Calculated properties

Calculations on Al4PBiSb2 (space group P-4m2) with HSE06 hybrid DFT yield a m_e* of 0.15 m0. With DFT (PBEsol), we obtain for SnBePAs (space group #24) a m_e* of 0.30 m0. With r2SCAN+rVV10, we obtain for Al3CuP2Se2 (space group #115) a m_e* of 0.41 m0. With EV93, we obtain for Li2SnS3 (lithium tin sulfide) (space group #44) (remark: doubtful) a m_e* of 0.46 m0. Calculations on KNbO2 (potassium niobium oxide) (space group #160) with LDA (VWN) yield a m_e* of 1.03 m0. With rVV10, we obtain for Cd4Br5Cl3 (space group #6) a m_e* of 0.27 m0. Calculations on Zn2LiNaAg2Se4 (space group #21) with DFT (PBEsol) yield a m_e* of 0.19 m0. With HSE06+D3(BJ), we obtain for GaLa2SbTe6 (space group #8) a m_e* of 0.43 m0. Calculations on KIBr (space group #12) with r2SCAN meta-GGA yield a m_e* of 0.98 m0. Calculations on BiLiSSe (space group #160) with DFT (PBEsol) yield a m_e* of 0.21 m0. Calculations on Cd5BeSe2Te4 (space group #156) with r2SCAN meta-GGA yield a m_e* of 0.12 m0. With r2SCAN meta-GGA, we obtain for ZnBaPH (space group #156) a m_e* of 0.22 m0. With r2SCAN+rVV10, we obtain for ZnBe3S3Te (space group #160) a m_e* of 0.35 m0. With DFT-LDA, we obtain for half-Heusler SnCoTa a m_e* of 1.20 m0. With rev-vdW-DF2, we obtain for YHBrI (space group R3m) a m_e* of 0.95 m0. With r2SCAN meta-GGA, we obtain for GaAlSrS2Se2 (space group #40) a m_e* of 0.54 m0. With HSE06 hybrid DFT, we obtain for BaSrF4 (barium strontium fluoride) (space group #123) a m_e* of 0.55 m0. Calculations on CdLi2SiTe4 (space group #121) with r2SCAN meta-GGA (remark: doubtful) yield a m_e* of 0.26 m0. With HSE06 hybrid DFT, we obtain for Zn2Hg2STe3 (space group #6) a m_e* of 0.06 m0. With rVV10, we obtain for In2PbBr6 (space group R3) a m_e* of 0.41 m0. Calculations on Sr6Te3S2Se (space group #5) with DFT (PBEsol) (remark: doubtful) yield a m_e* of 0.37 m0. With r2SCAN meta-GGA, we obtain for Ge4S5O3 (space group P1) (remark: doubtful) a m_e* of 0.52 m0. Calculations on Ca2SnSeS2 (space group C2) with r2SCAN meta-GGA (remark: doubtful) yield a m_e* of 0.18 m0. With rev-vdW-DF2, we obtain for PbTlFCl2 (space group #11) a m_e* of 0.58 m0.